Compound & Case & Theory & d_min(F–Cd), q = +1 [Å] & off-center displacement of F (charge state +1) [Å] & d_min(F–Cd), q = -1 [Å] & off-center displacement of F (charge state -1) [Å] \\
\hline
sphalerite-type cadmium(II) telluride & fluorine dopant on a tellurium site (F_{Te}) & r2SCAN+rVV10 & 2.21 & 0.89 & 2.23 & 1.22 \\